Calculated properties

Compound & Case & Theory & Remark & Center-of-mass height h_COM measured from the sheet midplane [angstrom] & in-plane distance from the molecule's centre of mass to the defect centre [angstrom] & Acute angle between the line from the molecule's O to the mean of its H and the sheet's normal [degrees] & Bader charge q of the molecule [e] & Closest O(molecule)···Mo(sheet) contact [angstrom] & Longest O–H bond in the molecule [angstrom] \\
\hline
one H2O molecule on free-standing monolayer 1H-MoS2 with a hole of one ring (three Mo and three S columns) & at the transition state for passing through & r2SCAN+rVV10 & the gas bonds to the opening on its way, and may stay there; the molecule can also react with the sheet & 0.01 & 1.50 & 89 & 0.03 & 2.10 & 0.977 \\